DFT results

crystal, space group, system, method, remark, result
reactant-complex minimum on the gas-phase potential energy surface for the silylation MoBr4 + SiHCl3 → Mo(SiCl3)Br3 + HBr, -, spin multiplicity 3, PW6B95-D3(BJ)//ωB97X-D3(BJ), not checked against measurements, enthalpy at 298 K relative to the separated reactants -11.0 kJ/mol
MgZnO2 (Pmc21) with Mo on 3.12% of the Mg sites (6.6×10²⁰ cm⁻³), -, "ordered alloy, periodic array of neutral dopants, at the undoped r2SCAN lattice, site symmetry 1, no spin-orbit coupling", r²SCAN, "the same calculation in HSE06 missed its lab check; another form is close in energy, and other methods may prefer it", calculated change in the band gap on doping (between the host-like band edges) -0.087 eV
polar orthorhombic Hf0.5Zr0.5O2 (space group Pca2_1) with 3.12% of the cations replaced by Ca and 6.25% by Ta, -, "no applied stress, one quasirandom Zr15Hf14Ta2CaO64 supercell, single-domain homogeneous reversal by way of the T phase (P4_2/nmc)", r²SCAN, the same calculation in r2SCAN+rVV10 missed its lab check; real films switch at far lower fields, intrinsic coercive field from the path's steepest slope (forward) 12.3 MV/cm; intrinsic coercive field from the path's steepest slope (backward) 12.6 MV/cm
amorphous indium gallium zinc oxide with an atomic ratio of In:Ga:Zn = 3:2:1, -, "Ga atom (with a share of the trapped electrons; neighbours O at 1.88, 1.89 and 1.98 Å; nearest metal Ga at 2.54 Å; 4.27 Å from the defect) at an O vacancy holding one H (charge -1; as H on metal; the missing O was bonded to 2 In and 2 Ga; nearest metals Ga at 1.7 Å, Ga at 1.9 Å, In at 2.9 Å, In at 3.4 Å and In at 3.4 Å)", HSE06 ΔSCF on r²SCAN geometries, "not checked against measurements; a learned potential made the glass; it may ionize in a larger cell; metals trap two of the electrons, and in HSE06 such forms are almost never as stable as charge +1; includes a lasting rearrangement of the glass; without the cell's charged background, about 0.2 eV higher per unit of positive charge", core-level Ga 2p binding-energy shift (relative to its element's mean in the defect-free film) -0.66 eV
alpha-GaN, -, "F_i–Mn_Ga complex, charge +2, spin 1/2, about Cs symmetry, nucleus: Ga with 4 N at 1.93 to 1.99 Å, 3.19 Å from the atom with the most spin, mean of 2 alike", HSE06, may be spin-contaminated; the isotropic part lacks core polarization, principal ⁶⁹Ga hyperfine value (smallest in size) 45.1 MHz; principal ⁶⁹Ga hyperfine value (middle in size) 46.0 MHz; principal ⁶⁹Ga hyperfine value (largest in size) 57.0 MHz
4H-SiC, -, "H_i–Ti_Si complex, 4H polytype, -1 charge state, Si site with 4 C neighbors at 1.88–1.89 Å", r²SCAN, -, Bader charge of C (mean over 3 atoms 2.0 Å from the defect's centre) -2.52 e; Bader charge of Si (mean over 3 atoms 2.3 Å from the defect's centre) 2.75 e; Bader charge of C (one atom 2.8 Å from the defect's centre) -2.72 e; Bader charge of C (mean over 2 atoms 2.9 Å from the defect's centre) -2.72 e; Bader charge of C (one atom 3.0 Å from the defect's centre) -2.61 e; Bader charge of Si (mean over 3 atoms 3.2 Å from the defect's centre) 2.74 e
aqueous species Cr(C2H8NO)(OH)(H2O)4³⁺, -, "octahedral, quartet, ligand bound by 1 alcohol OH, protonated at amine N and coordinated alcohol O; ligand, in any protonation state: ethanolamine", ωB97M-V/SMD//B3LYP-D4 with no outer waters, -, Wiberg bond order from Cr to the ligand's alcohol OH 0.34; Wiberg bond order from Cr to hydroxide 0.65; lowest Wiberg bond order from Cr to water 0.27; highest Wiberg bond order from Cr to water 0.34
clean a-Al2O3, -, "reaction Al* + CH3OH(g) → Al(OCH3)* + H* (on O) at a top Al atom (originally bonded to 3 O), simulation cell with a 1.11 nm² cross-section parallel to the surface", RPBE//r²SCAN+rVV10, not checked against measurements; one patch of a glass that a learned potential made, reaction energy of the ligand's uptake -1.20 eV
amorphous In-Ga oxide (In:Ga = 2:1), -, "O atom (bonded to 3 In at 1.99 to 2.16 Å), defect-free, quenched sample 5", r²SCAN with semicore states, such values missed their lab check; a learned potential made the glass, quadrupole coupling C_Q of ¹⁷O 4.56 MHz
"gallium zinc oxide (amorphous, 1 Ga per 1 Zn)", -, "O atom (neighbours Ga at 1.86 Å (which has 4 O), Ga at 1.86 Å (4 O), Ga at 1.89 Å (4 O)), non-defective cell, melt-quench realization 1, spectrum broadened by 1 eV, photon energies calibrated using the experimental ZnO peak", r²SCAN with a full core hole, such values missed their lab check; a learned potential made the glass, onset of the O K-edge absorption (where the cross-section reaches 0.25 Mb) 533.34 eV; centroid of the O K-edge absorption (over 528 to 548 eV) 539.00 eV; peak energy of the O K-edge absorption (1st of 3 peaks) 535.1 eV; peak energy of the O K-edge absorption (2nd of 3 peaks) 538.1 eV; peak energy of the O K-edge absorption (3rd of 3 peaks) 544.2 eV
"layered hexagonal GaN alloyed with Li and Si (4.17% and 8.33% of the cation sublattice, respectively), flat layers imposed", -, "stress-free, Ga42Si4Li2N48 SQS supercell, one configuration", r²SCAN+rVV10, not checked against measurements, energy relative to the wurtzite phase 468.3 meV per formula unit
MoP, P-6m2, Si migration by the interstitial mechanism, r²SCAN, -, Bader charge of Si (at the transition state) 1.39 e; magnetic moment of Si (at the transition state) 0 μB; relaxation volume (at the transition state) 16.7 Å³; shortest Si-P distance (at the transition state) 2.22 Å; shortest Si-Mo distance (at the transition state) 2.29 Å
hexagonal La2O3, P-3m1, "N_O–N_O complex, charge +3, spin 1/2, on the O site with 4 La at a mean 2.39 Å and the O site with 4 La at a mean 2.39 Å, about Ci symmetry, nucleus: O with 6 La at 2.55 to 2.92 Å, 3.29 Å from the atom with the most spin, mean of 4 alike", HSE06, -, principal ¹⁷O hyperfine value (smallest in size) -0.09 MHz; principal ¹⁷O hyperfine value (middle in size) -0.23 MHz; principal ¹⁷O hyperfine value (largest in size) -4.46 MHz; core-polarization part of the isotropic ¹⁷O hyperfine coupling 1.09 MHz
monoclinic HfO2, P21/c, "Va_O–W_Hf complex, charge -2, spin 1, on the O site with 3 Hf at a mean 2.08 Å, about C1 symmetry, nucleus: Hf with 6 O at 2.06 to 2.38 Å and 1 W at 2.75 Å, 2.75 Å from the atom with the most spin", DD-PBE0 on HSE06 geometries, the ground state is unsure, net spin on the atom (in its Voronoi cell) 0.024 electrons
amorphous indium gallium zinc oxide with an atomic ratio of In:Ga:Zn = 1:4:1, -, "O atom (bonded to 3 Ga; 2.86 Å from the defect) at an O vacancy holding one H (charge -1; as H on metal; the missing O was bonded to 1 In and 2 Ga; nearest metals Ga at 1.8 Å, Ga at 2.0 Å, In at 2.5 Å, Zn at 3.3 Å and Ga at 3.4 Å)", r²SCAN, "not checked against measurements; a learned potential made the glass; it may ionize in a larger cell; metals trap two of the electrons, and in HSE06 such forms are almost never as stable as charge +1; without the cell's charged background, about 0.2 eV higher per unit of positive charge; with the core hole its sign may differ", initial-state O 1s binding-energy shift (relative to its element's mean in the defect-free film) -0.08 eV; initial-state O 1s binding-energy shift (relative to the same atom without the defect) 0.12 eV
parallel bilayer of GaSe-type AlSe on PtSe2 sliding from AbC AbbA to AbC BccB stacking, -, "stacking notation starts at the bottom, capitals mark anions, common in-plane lattice imposed on the layers", LDA, not checked against measurements, peak interlayer shear stress (out of AbC AbbA stacking) 409 MPa